[r2SCAN on r2SCAN+rVV10 geometries] slab model of the antipolar orthorhombic Pbca HfO2 (210) surface (free-standing, 8 cation layers), indexed with a = 10.0 Å, b = 5.2 Å, c = 5.0 Å, coverage of 3 H2O per 73 Å² on each surface (remark: the same calculation in r2SCAN+rVV10 missed its lab check): surface energy (mean of both faces, relative to the crystal and free H2O at 0 K) = 0.51 J m-2, average adsorption energy E_ads per H2O molecule, referenced to the clean slab (negative if favourable) = -1.955 eV
[r2SCAN-D4 on a saddle from the learned potential OrbMol-v2] gas-phase reaction MoH2Cp2 + cyclo[NHSiH2NHSiH2] → MoH(NHSiH2NHSiH3)Cp2, second reactant: a molecular model of a silazane ring of two Si; surface modeled: silicon nitride (remark: not checked against measurements; DFT didn't confirm this saddle; a structure keeps a stray imaginary mode): singlet TS electronic energy with respect to the isolated reactants = 142.6 kJ mol⁻¹
[ωB97M-V without VV10//ωB97X-D3(BJ)] gaseous NbCl5(NMe3), name: pentachloro(trimethylamine)niobium: electric dipole moment = 4.69 D
[harmonic transition-state theory on RPBE//rev-vdW-DF2] reaction H2* + Cl* → HCl* + H* on Al-terminated Al3Ta(110) precovered with 8.6 Cl per nm², simulation cell of 1.4 nm² in the surface plane (remark: the surface itself rearranges; an adsorbed state may be short-lived; the layer has a lower arrangement that the search missed; may include a further rebuilding of the surface): common logarithm of the rate constant of the forward reaction in s⁻¹ per site, at 200 °C and unit coverages = -11.1, common logarithm of the rate constant of the forward reaction in s⁻¹ per site, at 300 °C and unit coverages = -7.6, common logarithm of the rate constant of the forward reaction in s⁻¹ per site, at 400 °C and unit coverages = -5.1
[HSE06 + one-dimensional multiphonon theory] zincite (ZnO), vacancy–Ag defect pair (V_O–Ag_Zn), total spin moment of 1 μB in the +2 charge state and 0 μB in the +1 charge state (remark: one vibration describes it poorly; other routes probably dominate; such values missed their lab check badly, and real capture can be far faster): electron capture cross section by direct multiphonon emission at 300 K for the defect in charge state +2 = 1.2e-21 cm², electron capture cross section by direct multiphonon emission at 150 K for the defect in charge state +2 = 9.9e-23 cm², electron capture cross section by direct multiphonon emission at 450 K for the defect in charge state +2 = 1.1e-20 cm², direct multiphonon rate coefficient for electron capture at T = 300 K into the defect with initial charge q = +2 = 2.8e-14 cm³/s, local Arrhenius activation energy of the electron-capture cross-section σn at about 300 K, trap charge +2 before capture = 0.13 eV
[LAK on r2SCAN geometries] a-GaZnO (Ga:Zn = 1:2), O atom (bonded to 1 Ga and 2 Zn; 3.81 Å from the defect) at interstitial H (charge -1; as H on metal; nearest metals Zn at 1.6 Å, Zn at 1.7 Å, Ga at 2.5 Å, Zn at 2.9 Å and Zn at 2.9 Å) (remark: such values missed their lab check; a learned potential made the glass; usually not the lowest form at this charge; includes a lasting rearrangement of the glass): ¹⁷O quadrupolar coupling constant C_Q = 4.43 MHz
[r2SCAN + Landauer transport] Mn substituting for Al at the Σ5 (210)[001] symmetric tilt grain boundary in CsCl-type RuAl, 2.51 solute atoms per nm² (remark: this method missed its lab check on pure metals' clean boundaries; what a magnetic solute adds depends strongly on the functional; may not be converged): added area-specific resistance vs. the undoped boundary = 0.17 fΩ m², resistance-area product = 1.98 fΩ m², ⟨R⟩, average electron reflection probability = 72.6 %, area-normalised Landauer conductance, G/A = 0.3663 ×10¹⁵ S/m²
[r2SCAN+rVV10] polar orthorhombic Hf0.5Zr0.5O2 (space group Pca2_1) with 3.12% of the cations replaced by Sr and 6.25% by Ta, zero external stress, single Zr15Hf14Ta2SrO64 SQS cell, lowest-lying free (unconstrained) switching path found, 32-f.u. cell: volume per cation site at the transition state = 33.79 Å^3, calculated band-gap energy (at the transition state) = 4.42 eV
[r2SCAN+rVV10] polar Pca2₁ phase of Hf0.5Zr0.5O2 with 6.25 cat.% Ba and compensating vacancies on 3.12% of O sites, (001) film, in-plane biaxial strain 0%, a single quasi-random Hf15Zr15Ba2O62 configuration, best (lowest) unconstrained path found for reversing P in 32 f.u. (remark: not checked against measurements): ferroelectric switching barrier = 24.1 meV per formula unit
[r2SCAN on r2SCAN+rVV10 geometries] Co(0001) (clean surface), surface Co atom (bonded to 9 Co, and to B and Cl of the adsorbate; 0.1 Å above the adsorbate-free surface's top heavy atom; one of 3 alike) beside intact adsorbed BCl3, 1.19 nm⁻² coverage (remark: at best metastable, as a reacted form is lower): Co Bader charge (ground state) = 0.09 e, atoms-in-molecules (AIM) charge on Co with the core vacancy present and its charge counted = -0.01 e, spin magnetic moment localised on the cobalt site in the ground state (GS) = 1.67 μB, spin moment on the cobalt atom in the core-hole final state = 0.43 μB
[LAK on r2SCAN geometries] amorphous InGaZnO_x (In/Ga/Zn molar ratio 2/1/1), In atom (with a share of the trapped electrons; neighbours O at 2.13, 2.15 and 2.16 Å; nearest metal Ga at 2.64 Å; 1.73 Å from the defect) at an O vacancy with one H 2.3 Å away (charge -1; as H on metal; the missing O was bonded to 1 In and 2 Ga; the metals nearest to the vacant site are Ga at 1.7 Å, In at 1.7 Å, Ga at 2.2 Å, Zn at 3.2 Å and In at 3.2 Å) (remark: such values missed their lab check, which had only other elements; a learned potential made the glass; it may ionize in a larger cell; metals trap two of the electrons, and in HSE06 such forms are almost never as stable as charge +1): C_Q (e²qQ/h) of ¹¹⁵In = 293 MHz, electric field gradient asymmetry parameter = 0.85
[DFT-HSE06] wurtzite GaN, S–Li defect pair (S_N–Li_Ga), charge 0, spin 1/2, about Cs symmetry, nucleus: Ga with 4 N at 1.94 to 1.96 Å, 3.51 Å from the atom with the most spin, mean of 2 alike (remark: the isotropic part lacks core polarization): smallest-magnitude principal value of the ⁶⁹Ga hyperfine tensor = -3.98 MHz, middle principal value of A(⁶⁹Ga) by magnitude = -5.00 MHz, ⁶⁹Ga principal hyperfine coupling constant (largest in magnitude) = -5.32 MHz